First-principles data

harmonic transition-state theory on rev-vdW-DF2 run on reaction Cu(dmap)2* → Cu(dmap)* + dmap* on Al-terminated θ-CuAl2(001) precovered with 2.7 C2H5 per nm², 1.83 nm² cell, dmap: 1-dimethylamino-2-propoxide (remark: this method missed its lab check on clean surfaces' barriers; the surface itself rearranges; an adsorbed state may be short-lived; the saddle has no imaginary mode on a rigid slab; may be too fast, as any rise to the separated fragments isn't counted) finished: log10 of the forward rate coefficient in s⁻¹ at 200 °C = 12.1, log10 of the forward rate coefficient in s⁻¹ at 300 °C = 12.1, log10 of the forward rate coefficient in s⁻¹ at 400 °C = 12.2
r2SCAN+rVV10 run on amorphous carbon-doped silicon oxide (SiCOH) with a methyl/Si molar ratio of unity (represented by Si22C22O33H66), one Kr atom, min.-energy site, 1 cell, d(center–nearest atom) = 2.14 Å in pristine glass, min. contact d(Kr···H) = 2.91 Å (remark: not checked against measurements; the glass is a bond-switching model) finished: solution energy (relative to the free gas, negative if bound) = -0.20 eV, ZPE correction to the solution energy = 0.01 eV
r²SCAN run on α-quartz SiO2, Si-site Ga paired with O-site N, lowest-energy structure taken separately for each charge (remark: not checked against measurements) finished: defect relaxation volume for q = 0 = 13.5 Å³
rev-vdW-DF2//r2SCAN+rVV10 run on Si(110), with one H on each top Si atom, etch step OH(g) → OH (on the site's own Si and its neighbour Si), with the surface's Si-Si parted (the first reaction of OH• near the Si-Si back bond of (*Si)(*SiH)2Si(OH)), 1.25 nm² cell (remark: not checked against measurements) finished: energy change from the separated reactants to the product = -2.19 eV
r2SCAN+rVV10 run on clean (10-10)-oriented GaN surface, surface Ga atom (bonded to 3 N, and to P of the adsorbate; 0.1 Å below the adsorbate-free surface's top heavy atom) beside intact adsorbed PH3, at a coverage of 1.01/nm² finished: shortest Ga-N bond distance = 1.84 Å, longest Ga-N bond distance = 1.94 Å, Ga–P bond length to the adsorbate = 2.49 Å
GGA-PBEsol run on Na-doped monoclinic HfO2 (P21/c) with Na on 6.25% of cation sites and charge-compensating vacancies on 4.69% of O sites, zero external stress, random alloy modelled by one Hf30Na2O61 SQS (remark: not checked against measurements) finished: smallest pseudocubic lattice constant = 5.110 Å, intermediate pseudocubic lattice parameter = 5.172 Å, largest pseudocubic lattice parameter = 5.291 Å
r²SCAN run on a-InZnO (In:Zn = 5:1), In atom (neighbours O at 2.12, 2.18, 2.19, 2.26, 2.31 and 2.46 Å; nearest metal In at 3.40 Å; 4.68 Å from the defect) at an O vacancy with one H 2.6 Å away (charge 0; as H on metal; the missing O was bonded to 3 In; the metals nearest to the vacant site are In at 2.0 Å, In at 2.1 Å, In at 2.3 Å, Zn at 3.3 Å and Zn at 3.3 Å) (remark: a learned potential made the glass; it may ionize in a larger cell; this form is never the stable one in HSE06) finished: s-like net spin within the atom's PAW radius = 0.003 electrons, p-orbital spin population in the atom's PAW sphere = 0.001 electrons, local d spin magnetization in the PAW sphere = 0.000 electrons
rev-vdW-DF2 run on transition state for diffusion of H into the Si/Ti-terminated C54-TiSi2(131) surface, axes a < b < c, 1.4 H atoms/nm², between its most stable site on the surface and that up to 2.15 Å deep finished: H local-mode frequency, lower of two normal to the migration path, host frozen = 550 1/cm, H local vibrational mode (LVM) frequency, higher of two normal to the migration path, host frozen = 1457 1/cm